Calculated properties

Formula & Space group & System & Functional & Remark & Electron affinity (EA) [eV] \\
\hline
ScFe4Si2 & P42/mnm & (001) surface, 3.7 Å film & HISS & doubtful & 4.24 \\
NaCd4As3 & R-3m & (11-20) surface, 4.4 Å film & DFT (LDA) & - & 4.00 \\
GaAl3PSb3 & #160 & (11-20) facet, 10.6 Å film & DFT-r2SCAN & - & 4.25 \\
PtGeS & Pca21 & (100) surface, 5.9 Å film & N12-SX & - & 4.28 \\
beta-tellurium trioxide & - & (10-10) facet, 5.7 Å film & r2SCAN+D4 & - & 7.49 \\
hafnium tin platinum selenide Hf2Sn2PtSe10 & #8 & 2D form, 2 layers & DFT-HSE06 & - & 4.74 \\
TeSe & #19 & (001) facet, 16.8 Å film & DFT (LDA) & - & 4.39 \\
CsCaSbCl6 & #149 & (11-20) facet, 14.0 Å film & BLYP & - & 3.20 \\
ordered Mg0.5Hg0.5Se & #122 & (110) facet, 4.2 Å film & DFT-HSE06 & - & 3.59 \\
Cd3S2Se & P63mc & (10-10) surface, 3.6 Å film & HSE12s & - & 3.42 \\
Li2SrAsH & #63 & (100) facet, 8.4 Å film & r2SCAN+SOC & - & 2.04 \\
InMnF3 & C2/m & (100) surface, 16.2 Å film & HISS & not the ground state & 2.60 \\
W2SnS4Se2 & - & sheet & DFT-r2SCAN & doubtful & 5.18 \\
ZnBi2F12 & P-1 & sheet, 1 layer & r2SCAN+D3(BJ)+SOC & - & 7.77 \\
Cs2TeCl4Br2 & #139 & (100) facet, 11.3 Å film & TASK & - & 3.25 \\
tin gold fluoride SnAu2F8 & - & Hg on the Au site (Hg_{Au}) in a sheet, 1 in 6 & HSE12s & - & 7.60 \\
indium(I) selenide (In2Se) & #194 & (0001) facet, 5.6 Å film & r2SCAN+SOC & - & 3.65 \\
gallium tantalate (GaTaO4) & #12 & (100) facet, 6.0 Å film & DFT-HSE06 & - & 2.46 \\
Hf3BSe3 & #11 & (010) facet, 3.6 Å film & DFT-HSE06 & - & 4.07 \\
Zn2OS & #122 & (110) facet, 3.5 Å film & DFT-PBEsol & - & 3.60 \\
potassium gold chloride K5AuCl4 & #12 & (110) facet, 12.6 Å film & DFT-r2SCAN & - & 1.35 \\
PtSe2 & R-3m & sheet, 5 layers & r2SCAN+rVV10 & - & 4.78 \\
ScSiSe3 & #148 & 2D form, 2 layers & DFT-r2SCAN & - & 4.87 \\
MgSnGe2O6 & #146 & 2D form, 1 layer & r2SCAN+SOC & doubtful & 2.10 \\